First-principles data

With PBEsol, we obtain for BaLaPt2Bi2 (space group P-3m1) (remark: without LO-TO splitting) a maximum zone-center phonon frequency (no LO-TO splitting) of 142 cm^-1.

Calculations on CaB2ZrO6 (space group R-3c) with HISS+SOC (remark: without LO-TO splitting) yield a maximum zone-center phonon frequency (no LO-TO splitting) of 1297 cm^-1.

Calculations on In5SnSb3Te (space group P1) with GAM (remark: without LO-TO splitting) yield a maximum zone-center phonon frequency (no LO-TO splitting) of 164 cm^-1.

Calculations on TaNiGa (space group P-6m2) with PBEsol (remark: without LO-TO splitting) yield a maximum zone-center phonon frequency (no LO-TO splitting) of 292 cm^-1.